DFT results

In the lab, Ta3Si (PTi3 type, P42/n) shows a density of 14.11 g/cm³. PBEsol predicts that A15 Ta₃Si has a density ρ of 14.54 g cm⁻³, a mean nearest-neighbour distance of 2.611 Å, a unit-cell parameter a of 5.071 Å and a mean distance d_avg of the 14 nearest atoms from the Ta site of 2.947 Å.
In the lab, Mo (cubic, Im-3m) shows a density of 10.2 g/cm³. PBE predicts that hexagonal close-packed molybdenum has a density ρ of 9.917 g cm⁻³, a mean nearest-neighbour distance of 2.757 Å, a unit-cell parameter a of 2.757 Å, a c-axis lattice parameter of 4.880 Å and a shortest interatomic distance involving Mo of 2.757 Å.
PBEsol gives In₂PAs (R3̄m, no. 166) a density ρ of 6.489 g cm⁻³, a mean nearest-neighbour distance of 2.758 Å, a unit-cell parameter a of 3.911 Å, a c-axis lattice parameter of 19.44 Å and a mean distance d_avg of the 6 nearest atoms from the In site of 2.780 Å.
As measured, Pd (Fm-3m) has a density of 12.02 g/cm³ (wrought metal) and a = 3.89 Å (synthetic). r2SCAN gives palladium (Pd) (Fm3̄m, no. 225) a density ρ of 11.83 g cm⁻³, a mean nearest-neighbour distance of 2.764 Å, a unit-cell parameter a of 3.909 Å and a mean distance d_avg of the 12 nearest atoms from the Pd site of 2.764 Å.
PBE gives NaAg (Fd3̄m, no. 227) a density ρ of 4.978 g cm⁻³, a mean nearest-neighbour distance of 3.049 Å, a unit-cell parameter a of 7.042 Å and a mean distance d_avg of the 8 nearest atoms from the Ag site of 3.049 Å.
PBEsol predicts that TaNbN₂ (P6̄m2, no. 187) has a density ρ of 11.77 g cm⁻³ and a mean nearest-neighbour distance of 2.215 Å.
PBE+D3(BJ) predicts that TiPtS₂Se₂ (P2/m, no. 10) has a density ρ of 6.523 g cm⁻³, a mean nearest-neighbour distance of 2.456 Å, a unit-cell parameter a of 5.676 Å, a unit-cell parameter b of 3.545 Å, a c-axis lattice parameter of 5.899 Å and an angle β between the conventional lattice vectors a and c of 94.17 deg.
PBE gives InGa₂N₃ (Imm2, no. 44) a density ρ of 6.271 g cm⁻³, a mean nearest-neighbour distance of 1.999 Å, a unit-cell parameter a of 3.319 Å, a unit-cell parameter b of 10.00 Å, a c-axis lattice parameter of 4.727 Å and a mean distance d_avg of the 4 nearest atoms from the N site of 2.044 Å.
PBE gives CaPd₂PAs (P4mm, no. 99) a density ρ of 6.462 g cm⁻³, a mean nearest-neighbour distance of 2.577 Å, a unit-cell parameter a of 4.182 Å, a c-axis lattice parameter of 5.272 Å and a mean distance d_avg of the 16 nearest atoms from the Ca site of 3.280 Å.
PBEsol gives Pb2ZrTiO6 (P4mm) a density ρ of 8.056 g cm⁻³, a mean nearest-neighbour distance of 2.061 Å, a unit-cell parameter a of 3.989 Å, a c-axis lattice parameter of 8.415 Å and an average first-shell bond length around the Pb site of 2.782 Å.
PBEsol gives CuCoOS (Cm, no. 8) a density ρ of 5.325 g cm⁻³, a mean nearest-neighbour distance of 1.994 Å, a unit-cell parameter a of 5.651 Å, a unit-cell parameter b of 3.246 Å, a c-axis lattice parameter of 6.104 Å and an angle β between the conventional lattice vectors a and c of 108.2 deg.
PBEsol predicts that YScGaN₃ (P3m1, no. 156) has a density ρ of 5.870 g cm⁻³, a mean nearest-neighbour distance of 2.237 Å, a unit-cell parameter a of 3.233 Å, a c-axis lattice parameter of 15.36 Å and a mean distance d_avg of the 6 nearest atoms from the Ga site of 2.198 Å.
PBE predicts that Na2TaNbS6 (Fm-3m) has a density ρ of 3.764 g cm⁻³, a mean nearest-neighbour distance of 2.615 Å, a unit-cell parameter a of 9.668 Å and a mean distance d_avg of the 12 nearest atoms from the Na site of 3.418 Å.
As measured, AlCu (η, C2/m) has a density of 5.31 g/cm³. PBE gives AlCu (P63/mmc) a density ρ of 5.480 g cm⁻³, a mean nearest-neighbour distance of 2.600 Å, a unit-cell parameter a of 2.784 Å, a c-axis lattice parameter of 8.176 Å and a mean distance d_avg of the 12 nearest atoms from the Al site of 2.692 Å.
PBE+D3(BJ) gives V₂Mo₂S₅Se₃ (P3m1, no. 156) a density ρ of 5.353 g cm⁻³, a mean nearest-neighbour distance of 2.413 Å, a unit-cell parameter a of 3.191 Å, a c-axis lattice parameter of 24.32 Å and a mean distance d_avg of the 6 nearest atoms from the V site of 2.431 Å.
PBE gives Ga₃PAs₂ (Cm, no. 8) a density ρ of 4.755 g cm⁻³, a mean nearest-neighbour distance of 2.426 Å, a unit-cell parameter a of 6.935 Å, a unit-cell parameter b of 12.01 Å, a c-axis lattice parameter of 6.936 Å and an angle β between the conventional lattice vectors a and c of 109.4 deg.
Experiment gives InP (cubic, F-43m) a density of 4.79 g/cm³. PBEsol gives rocksalt indium(III) phosphide (Fm3̄m, no. 225) a density ρ of 5.950 g cm⁻³, a mean nearest-neighbour distance of 2.730 Å, a unit-cell parameter a of 5.460 Å and a shortest interatomic distance involving In of 2.730 Å.
PBE predicts that InGa₂AlO₆ (R3, no. 146) (R3 ordering, 23% unlike pairs) has a density ρ of 5.968 g cm⁻³, a mean nearest-neighbour distance of 1.953 Å, a unit-cell parameter a of 5.119 Å and a c-axis lattice parameter of 27.75 Å.
r2SCAN predicts that Ti₂CSi (Pmmn, no. 59) has a density ρ of 4.262 g cm⁻³, a mean nearest-neighbour distance of 2.186 Å, a unit-cell parameter a of 2.996 Å, a unit-cell parameter b of 4.844 Å, a c-axis lattice parameter of 7.293 Å and a mean distance d_avg of the 6 nearest atoms from the Ti site of 2.403 Å.
PBEsol gives CoMnCS (Pmn2₁, no. 31) a density ρ of 6.199 g cm⁻³, a mean nearest-neighbour distance of 1.979 Å, a unit-cell parameter a of 3.042 Å, a unit-cell parameter b of 6.338 Å, a c-axis lattice parameter of 4.389 Å and a mean distance d_avg of the 7 nearest atoms from the S site of 2.442 Å.
PBEsol predicts that GaSc₂BN₄ (P3m1, no. 156) has a density ρ of 4.058 g cm⁻³, a mean nearest-neighbour distance of 1.835 Å, a unit-cell parameter a of 3.252 Å, a c-axis lattice parameter of 10.12 Å and a mean distance d_avg of the 4 nearest atoms from the Sc site of 2.035 Å.
As measured, PrOBr (P4/nmm) has a = 4.071, c = 7.487 Å. PBEsol gives praseodymium oxybromide (PrOBr) (P4/nmm, no. 129) a density ρ of 6.356 g cm⁻³, a mean nearest-neighbour distance of 2.598 Å, a unit-cell parameter a of 3.932 Å, a c-axis lattice parameter of 8.003 Å and a mean distance d_avg of the 4 nearest atoms from the Pr site of 2.301 Å.
PBEsol predicts that Zn₂HgSn (Cm, no. 8) has a density ρ of 9.307 g cm⁻³, a mean nearest-neighbour distance of 2.696 Å, a unit-cell parameter a of 5.868 Å, a unit-cell parameter b of 3.249 Å, a c-axis lattice parameter of 8.684 Å and an angle β between the conventional lattice vectors a and c of 104.0 deg.
rev-vdW-DF2 predicts that Ge2Sc2Te5 (P-3m1) has a density ρ of 5.645 g cm⁻³, a mean nearest-neighbour distance of 2.917 Å, a unit-cell parameter a of 4.170 Å, a c-axis lattice parameter of 17.06 Å and a mean distance d_avg of the 6 nearest atoms from the Sc site of 2.954 Å.